{"compound": "a-InGaZnO4 at a low density of 5.24 g/cm³", "system": "O atom (bonded to 2 Ga and 1 Zn; 3.17 Å from the defect) at interstitial H (charge +1; as a hydroxyl; nearest metals In at 2.6 Å, Zn at 2.7 Å, Zn at 2.7 Å, Zn at 2.7 Å and Ga at 3.3 Å)", "method": "r²SCAN", "remark": "such values missed their lab check; a learned potential made the glass", "quadrupole coupling C_Q of ¹⁷O [MHz]": 4.81, "field-gradient asymmetry η": 0.34}